a free-standing (001) film of 6 cation layers cut from antipolar orthorhombic (Pbca) ZrO2, indexed on a 10.1 × 5.3 × 5.1 Å cell, bare
functional: one-shot HSE06 on r²SCAN+rVV10 orbitals and geometries
remark: not checked against measurements
E$_{surf}$ (mean of both faces): 1.7 J m⁻²
total energy relative to the bulk m-phase (P21/c): 515.3 meV per cation
parent-crystal ΔE vs. bulk monoclinic (P21/c): 54.5 meV per cation

freestanding (-101)-oriented monoclinic HfO$_{2}$ (P21/c) thin film with a thickness of 8 cation layers, double-sided H$_{2}$O adsorption, 5 per side per 35 Å² cell
functional: LDA on r²SCAN+rVV10 geometries
remark: the same calculation in r2SCAN+rVV10 missed its lab check
E$_{surf}$ (mean of both faces, relative to the crystal and free H2O at 0 K): -1.6 J m⁻²
E$_{ads}$ per H$_{2}$O on the clean slab (negative if exothermic): -1.433 eV